## CuNb$_2$Ru in P4/mmm, #123
GGA-PBEsol results
atomic volume: 15 Å³/atom

## YZn$_2$ in P$\bar{6}$2m, #189
GGA-PBEsol results
atomic volume: 19 Å³/atom